| Formula | Case | Theory | Remark | Result |
|---|---|---|---|---|
| Sn diffusion along the coincidence interface of Mo(001) with TiN(001) | 8:9 coincidence cell, rotation angle 45°, TiN strained by -0.7% and -0.7% | DFT (r2SCAN) | this method missed its lab check; an idealized interface | segregation energy from its most stable site in bulk Mo (negative if bound) -1.32 eV |
| amorphous oxide of In and Zn in the atomic ratio 1:5 | Zn atom (bonded to 4 O at 1.92 to 2.00 Å) (the higher in coupling of 2 such), melt-quench model no. 5, without defects | DFT (r2SCAN) | such values missed their lab check; a learned potential made the glass | quadrupole coupling C_Q of ⁶⁷Zn 12.3 MHz; field-gradient asymmetry η 0.69 |
| non-crystalline InGaZnO₄ | In atom (bonded to 5 O; 3.77 Å from the defect) at interstitial H (charge +1; as a hydroxyl; nearest metals Ga at 2.3 Å, In at 2.5 Å, Zn at 2.5 Å, In at 2.8 Å and In at 3.4 Å) | HSE06 on r2SCAN geometries | such values missed their lab check, which had only other elements; a learned potential made the glass; includes a lasting rearrangement of the glass | quadrupole coupling C_Q of ¹¹⁵In -242 MHz |
| reaction Ru(CH2CHCH2)2(cod)* → Ru(CH2CHCH2)(CH2CHCH)(cod)* + H* on Ru(0001) precovered with 1.9 CH2CHCH2 per nm² | 1.59 nm² cell, cod: 1,5-cyclooctadiene | harmonic transition-state theory on optB88-vdW//rev-vdW-DF2 | the same calculation in rev-vdW-DF2 missed its lab check on clean surfaces' barriers; any barrier to entering the layer is left out; may be too fast, as any rise to the separated fragments isn't counted | log10 of the reaction probability per collision from the gas (300 °C, if the layer doesn't block it) 0.0 |
| bare β-Si₃N₄ (0001) surface | C atom (bonded to H and 2 C) of intact adsorbed RuCp2, surface coverage 0.67 nm⁻² | r2SCAN on r2SCAN+rVV10 geometries | the surface is metastable, as it has a lower form; partly dissociated, with a bond stretched by over 18%; less sure, as electrons probably drifted into a level that the hole pulls down | Bader charge of C (with the core hole, counting its charge) -1.20 e; adsorbate's gain of Bader electrons with the core hole (which overstates the charge transfer) 0.43 |
| partially F-terminated AlN(0001) (three F to every four top Al atoms) | C atom (bonded to 3 H and C; C-C 1.48 Å) of intact adsorbed acetylacetone (enol), surface coverage 1.00 nm⁻² | HSE06 ΔSCF on r2SCAN+rVV10 geometries | its lab check passed, but had no case like this; the slab has an unscreened polarization field; the slab's own field lowers the top's lines by roughly 0.55 eV against the substrate's; a bond of the surface opens | core-level C 1s binding energy (from the vacuum level of the adsorbate-free surface, calibrated to one measured line) 291.30 eV |
| a-SiO₂ (4.1 OH/nm²) | C atom (in C2H7O2Si; bonded to 3 H and Si) of the adsorbed product of the step O-SiMe(OMe)2* + H2O → O-SiMe(OH)(OMe)* + MeOH (earlier: SiMe(OMe)3 binds at O-H and loses OMe as MeOH), surface coverage 0.69 nm⁻² | PBEsol ΔSCF on r2SCAN+rVV10 geometries | not checked against measurements; one small patch, and a learned potential made the glass; the surface is metastable, as it has a lower form; the product may have lower forms | core-level C 1s binding-energy shift (relative to C bonded to 3 H and Si in gaseous SiMe(OMe)3) 0.00 eV |
| V_O containing one H in amorphous In_1Ga_1Mg_1O_x | defect charge -1, Ga–H bond of 1.57 Å, H to nearest O 2.74 Å | DFT (r2SCAN) | a learned potential made the glass; this method's wavenumbers just missed their lab check | highest harmonic wavenumber of H 1851 cm-1; Bader charge of H -0.43 e |
| interstitial H in amorphous In-Ta oxide (In:Ta = 5:1) | charge -1, with H bonded to In at 1.71 Å, and 2.25 Å from the nearest O | DFT (r2SCAN) | a learned potential made the glass; this method's wavenumbers just missed their lab check | highest harmonic wavenumber of H 1830 cm-1; Bader charge of H -0.34 e |
| Co(0001) (clean surface) | surface Co atom (bonded to H and 9 Co; level with the adsorbate-free surface's top heavy atom; one of 2 alike) beside the adsorbed product of the step OH* → O* + H* (earlier: OH is adsorbed alone), surface coverage 1.19 nm⁻² | r2SCAN ΔSCF on r2SCAN+rVV10 geometries | the product may have lower forms; about the mean of a spin-split line | core-level Co 2p3/2 binding-energy shift (relative to the substrate's own line) -0.10 eV; initial-state part of the Co 2p3/2 shift (relative to the substrate's own line) -0.10 eV; final-state (screening) part of the Co 2p3/2 shift (relative to the substrate's own line) 0.00 eV |
| bilayer of α-In2Se3-type Ga2Te3 (fourfold side down) in AbBcA CaAbC stacking | sites labeled bottom to top, uppercase for anions and lowercase for cations | rev-vdW-DF2 | not checked against measurements; rough, as the gap is nearly or fully closed; a layer's own planes slip at some shifts, so it may keep its form only by symmetry | valence band maximum relative to the vacuum above -5.274 eV; conduction band minimum relative to the vacuum above -5.336 eV |
| β-ZrF4(100) | ligand transfer F* + Al(C2H5)3 → C2H5* + AlF(C2H5)2, which hands C2H5 to a top Zr atom (originally bonded to 6 F), 1.54 nm² cell | HSE06-D3(BJ)//r2SCAN+rVV10 | r2SCAN+rVV10 missed its lab check on barriers; a higher saddle may lie on the way; a lower path may exist; the product has a lower form | overall barrier (largest rise from any state to a later one, desorption included) 2.35 eV |